crystal, space group, theory, result
tetragonal Au5ZnSi, #123, r2SCAN, E_f -0.06 eV atom⁻¹
rhombohedral PdAu3Be4, #146, linear response in r2SCAN, λe-ph 0.61
hexagonal CsHf3Bi4Sb, #191, r2SCAN, D_calc 8.91 g cm⁻³; energy above the convex hull of competing phases 10 meV/atom; atomisation energy per atom 3.88 eV atom⁻¹; DOS at the Fermi level 0.43 per eV per atom
monoclinic Bi2FeCrO6, #4, r2SCAN+U, E_f -1.68 eV atom⁻¹